Calculated properties

Within transition-state theory on PBEsol, a single Ni atom adsorbed at an A-type, square-microfaceted step of Hf(0001) (remark: the same calculation in r2SCAN+rVV10 missed its lab check on barriers) is found to have a hopping rate per path along the step edge, at its foot, at 25 °C of 44 s⁻¹, a hopping rate per path along the step edge, at its foot, at 100 °C of 6900 s⁻¹, a hopping rate per path along the step edge, at its foot, at 250 °C of 2.2e+06 s⁻¹ and a hopping rate per path along the step edge, at its foot, at 400 °C of 5.5e+07 s⁻¹.
Within transition-state theory on r2SCAN+rVV10, a single Pt atom adsorbed at an A-type, square-microfaceted step of Zn(0001) (remark: this method missed its lab check on barriers; the adatom is metastable, as it's lower once it enters or rearranges the surface; probably depends on the cell's size; the prefactor is assumed, and may be tenfold off; only a scale, as the barrier is under 3 kT) is found to have a hopping rate per path along the step edge, at its foot, at 400 °C of 1.3e+12 s⁻¹.